Computed values

According to PBEsol, NaAgLi2H8N4 (space group C2) (+3.6% uniaxial strain parallel to [001]) has a mean transverse strain ε_trans of -1.036 %.